Simulation summary

Ga6NP3As2 (Pm) was studied in DFT-PBEsol, where its formation enthalpy equals -0.3 eV/atom.
The point defect V_{Ta}^× in Ta2Ru3 (I4/mmm, tetragonal) (25-atom supercell) was studied in DFT-PBEsol (remark: doubtful: the average over energy may be far from the value at the Fermi level itself, and can even change the other way), where its average DOS within approximately ±0.4 eV of the Fermi level equals 0.752 states/eV per atom.
Within hybrid DFT (HSE06), NaLiTe(100) surface (Pnma, orthorhombic) (t_film = 11.4 Å) is found to have an electron affinity (EA) of 3.5 eV.
Within MACE-MPA-0 (machine-learned potential), NbPt2(110) surface (I4/mmm, tetragonal) (t_film = 4.8 Å) is found to have a surface energy σ of 1.6 J m⁻².
The point defect Ta_{Zr} in HfZrSbAs (P6_3mc, hexagonal) (site fraction 1/8) was studied in hybrid DFT (HSE06), where its substitution energy E_sub equals 2.1 eV.
IrPd2AgO6 (R3) was studied in DFT-PBEsol, where its average DOS within approximately ±0.4 eV of the Fermi level equals 0.631 states/eV per atom, its modulus of rigidity (Hill average) equals 20.31 GPa, its polycrystalline Young's modulus (Hill) equals 58.51 GPa, its elastic constant C11 equals 244.3 GPa, its elastic constant C12 equals 163.1 GPa and its elastic constant C13 equals 136.7 GPa.
Within DFT (r2SCAN), the point defect W_{Mn}^× (site 4 of 4) in W3MoMn8 (P3m1, trigonal) (36-atom supercell) is found to have an average outward movement of the atoms coordinating the defect site of 0.083 Å and a maximum host-atom displacement of 0.103 Å.
BiSb3Se4Te2 (Cm, monoclinic) was studied in r²SCAN+D3(BJ)-ATM, where its hole conductivity effective mass (directional harmonic mean) equals 0.580 m₀.
Within DFT (LDA), Al2BPAs2 (P3m1, trigonal) is found to have a hole conductivity effective mass (directional harmonic mean) of 0.241 m₀.
Within DFT (LDA), the point defect Ta_{W} in MgWRh2 (P4/mmm, tetragonal) (site fraction 1/8) (remark: doubtful: it includes the strain energy of another functional's geometry) is found to have a substitution energy E_sub of -0.8 eV.
Au3Bi5Sb (P31m) was studied in PET-OMat-S (machine-learned potential), where its volume per atom equals 27 Å3/atom.
The point defect V_{Pd}^× in PbPdO2 (Imma, orthorhombic) (32-atom supercell) was studied in hybrid DFT (HSE06), where its average DOS within approximately ±0.4 eV of the Fermi level equals 0.217 states/eV per atom.
HfPt2Pb (P4/mmm) was studied in RPA@r²SCAN (remark: doubtful: the cell and its end members may not have kept one structure), where its alloy formation enthalpy from the Pm-3m parent compounds Hf3Pb and Pt3Pb equals -291.5 meV per atom.
Within MACE-MPA-0 (machine-learned potential), Rh10SiGe5 (Pm) is found to have a formation enthalpy of -0.5 eV/atom.
Within hybrid DFT (HSE06), CoSb2O6(10-11) surface (P-31m, trigonal) (t_film = 9.4 Å) (remark: not the ground state) is found to have a VBM depth below vacuum of 8.0 eV.
Within DFT (r2SCAN), orthorhombic CaVO3(100) surface (t_film = 5.3 Å) is found to have a surface energy σ of 1.1 J m⁻².
Within HSEsol, the point defect As_{Bi} in Ca5Bi3 (P6_3/mcm, hexagonal) (site fraction 1/12) is found to have an average DOS within approximately ±0.4 eV of the Fermi level of 0.227 states/eV per atom.
Experimentally, TlCl (Pm-3m) has a formation enthalpy of -1.063 eV/atom (298 K). Within DFT-PBEsol, TlCl (Fm-3m, cubic) is found to have a formation enthalpy of -1.0 eV/atom.
Within vdW-DF-C09, VMoIr10 (Imm2, orthorhombic) (remark: doubtful: it includes the strain energy of another functional's geometry) is found to have an alloy formation enthalpy from the P-62m parent compounds MoIr5 and VIr5 of -0.400 meV per atom.
Ge4N4SO (Cm) was studied in SevenNet-0 (machine-learned potential), where its incompressibility equals 71 GPa.
Within DFT (r2SCAN), LaPdIn2(001) surface (Cmcm, orthorhombic) (t_film = 7.5 Å) is found to have an average nearest-neighbor distance ⟨dNN⟩ of 2.869 Å, a separation of the film's two opposite outermost atomic planes of 6.356 Å and a smallest interatomic separation of 2.790 Å.
Within SCAN, Ti5Rh3 (P6_3/mcm, hexagonal) is found to have an average DOS within approximately ±0.4 eV of the Fermi level of 1.065 states/eV per atom.
Within DFT-PBEsol, CsCl-type RuSi is found to have an average DOS within approximately ±0.4 eV of the Fermi level of 0.149 states/eV per atom.
The point defect V_{O}^× (3-fold site) in CaIn2TiO6 (R3, rhombohedral) (40-atom cell, μi = μi(pure element)) was studied in DFT-PBEsol, where its defect formation energy equals 4.4 eV.
LiSrAs(010) surface (Pnma, orthorhombic) (t_film = 4.5 Å) was studied in r²SCAN+rVV10, where its surface energy σ equals 0.9 J m⁻².
Within DFT (r2SCAN), a (10-11) slab of Au3SnBi3 (slab thickness of about 14 Å, indexed in the ordered cell, Bi atoms nearest the surface replaced with Sb) is found to have an average DOS within approximately ±0.2 eV of the Fermi level of 0.372 states/eV per atom.
A neutral Zn-on-Rh antisite (next to 2 Ir, 8 Rh and 2 Zn) in IrRh6Zn (P4/mmm) (32-atom cell) was studied in hybrid DFT (HSE06), where its average DOS within approximately ±0.4 eV of the Fermi level equals 0.647 states/eV per atom.
Within r²SCAN+D3(BJ), Sc substituting for Zn in zinc-blende ZnSe (F-43m) (1 in 16) (remark: doubtful) is found to have a total spin moment per cell of 0.926 Bohr magnetons and a maximum local spin moment of 0.550 Bohr magnetons.
Within DFT-PBEsol, the point defect Ge_{Ca}^× in Ca2Cu4ZnGe3 (P-4m2, tetragonal) (30-atom cell, μi = μi(pure element)) is found to have a defect formation energy of 2.9 eV.
Within hybrid DFT (HSE06), BaSr2Mn2Si4O14 (C2, monoclinic) is found to have a net magnetic moment μ of 0.3 μB per atom.
When MgTe (P63mc) is measured, the band gap is 3.49 eV (β, wurtzite, direct). wurtzite MgTe was studied in r²SCAN0, where its calculated largest energy gap near the Fermi level equals 4.434 eV and its calculated gap between the highest occupied and lowest unoccupied levels equals 4.434 eV.
Within vdW-DF3-opt1, CaCu2AsP (P3m1, trigonal) is found to have an average DOS within approximately ±0.4 eV of the Fermi level of 0.594 states/eV per atom.